Computed values

An F atom (bonded to C; F-C 1.30 Å; one of 2 alike) of intact adsorbed hexafluorobutadiene on bare β-Si3N4(0001) (coverage 0.67 per nm²) was studied in r2SCAN ΔSCF on r2SCAN+rVV10 geometries (remark: its lab check passed, but had no case like this; the surface is metastable, as it has a lower form; at best metastable, as a reacted form is lower; less sure, as electrons probably drifted into a level that the hole pulls down), where its core-level F 1s binding energy (from the vacuum level of the adsorbate-free surface, calibrated to one measured line) equals 694.99 eV.

Within r2SCAN ΔSCF on r2SCAN+rVV10 geometries, an F atom (bonded to W, and to Hf of the surface; F-W 1.96 Å, F-surface Hf 2.36 Å) of intact adsorbed WF6 on clean monoclinic HfO2(001) slab (adsorption density 0.95 nm⁻²) (remark: its lab check passed, but had no case like this; the surface is metastable, as it has a lower form; at best metastable, as a reacted form is lower; a bond of the surface opens) is found to have a core-level F 1s binding energy (from the vacuum level of the adsorbate-free surface, calibrated to one measured line) of 691.72 eV.